Within DFT (r2SCAN), HfTa2Si6 [C222, #21] is found to have a λ_ep of 0.255 and an electronic MFP λ_e (T = 300 K) of 17.12 nm. Al6Pt4NbTa [I4/mmm, #139] was studied in PET-OMat-S (machine-learned potential), where its formation energy from the elements equals -0.72 eV atom⁻¹. W2Nb2C3 [Imm2, #44] was studied in DFT-PBEsol, where its density of states within about 0.2 eV of the Fermi energy equals 0.436 states/eV per atom, its Voigt–Reuss–Hill shear modulus equals 187.4 GPa, its Hill-averaged Young's modulus equals 468.5 GPa, its ν_H equals 0.250, its longitudinal wave velocity of the polycrystalline aggregate equals 6.863 km/s and its transverse elastic wave velocity in the polycrystal equals 3.962 km/s. In the lab, unstrained GeTe (R3m) shows an optical gap of 0.8 eV (crystalline, approximate absorption edge, probably Burstein-shifted above the true gap). alpha-GeTe (+0.75% shear strain between [0001] and [1-100]) was studied in DFT (r2SCAN), where its calculated band-gap energy equals 0.56 eV.